Simulation summary

* Sc on an InGaP$_{2}$ (001) substrate: DFT (r2SCAN) interfacial energy -3.69 J m-2
* R$\bar{3}$m Sb (0001)/Fm$\bar{3}$m Mg$_{2}$Ge (111) interface: r2SCAN+rVV10 shortest film–substrate distance 2.90 Å, interface dipole potential step ΔV 1.29 eV
* P6$_{3}$/mmc Zr$_{2}$N$_{2}$S (0001) covered by Cmcm CaAg (010): r2SCAN+rVV10 with HSE06 band edges (remark: this method failed a lab check: a barrier's change between two metals on one substrate) n-type Schottky barrier height -0.246 eV, p-type Schottky barrier height 1.68 eV
* Mo0.5W0.5Te2 on MoSeTe: r2SCAN+rVV10 with HSE06 band edges CBO (top layer relative to the bottom layer) -0.206 eV
* Pmn2$_{1}$ AgCu$_{2}$PS$_{4}$ (110)/Fm$\bar{3}$m Mg$_{2}$Si (111) interface: r2SCAN+rVV10 separation work 0.769 J m-2, shortest film–substrate distance 2.33 Å, interface dipole potential step ΔV 0.795 eV
* wurtsalt ZnZrN2 (P3m1): hybrid DFT (HSE06) calculated bandgap 3.2 eV
* junction between CdSe and Zn$_{0.375}$Cd$_{0.5625}$Mg$_{0.0625}$Se on a (001) Zn$_{0.125}$Cd$_{0.875}$Se substrate: HSE06+SOC CBO (second layer relative to the first layer) 0.270 eV, VBO (first layer relative to the second layer) 0.00219 eV, calculated bandgap of the first layer 1.37 eV, calculated bandgap of the second layer 1.65 eV
* ML MoSe$_{2}$ on a W (110) electrode: r2SCAN+rVV10 rigid work of separation 1.45 J m-2, interfacial spacing 2.48 Å, WF of the contact 5.10 eV, vacuum-level shift ΔE$_{vac}$ upon sheet adsorption -0.565 eV